Calculated properties

| compound | system | functional | remark | result |
|---|---|---|---|---|
| AlMe2Cl adsorbed on bare Ru(10-10) | coverage 1.09 per nm², intact | r2SCAN+rVV10 | at best metastable, as a reacted form is lower in r2SCAN+rVV10 | Bader charge on the adsorbate (net, positive for electron loss) 0.35 e; ΔΦ -0.53 eV |
| CH2CH(CH)O(ads) on Mo(321) | - | rev-vdW-DF2 | - | Bader charge on the adsorbate (net) -1.75 e; work function shift on adsorption at 1 adsorbate per 1.11 nm² -0.33 eV; largest harmonic frequency of the adsorbed species 2946 1/cm |
| CrCp2 adsorbed on α-cristobalite SiO2(101) with 4.9 single silanols per nm² | coverage 0.61 per nm², intact | r2SCAN+rVV10 | - | Bader charge on the adsorbate (net, positive for electron loss) 0.06 e; adsorbate-induced shift of the vacuum level -0.37 eV; absolute Hirshfeld spin moment of the adsorbate 1.97 Bohr magnetons |